Mg2CdS3 in Fdd2 | r2SCAN+U, scaled to measurement | r2SCAN+U-derived photon energy of Mn(II) emission 2.31 eV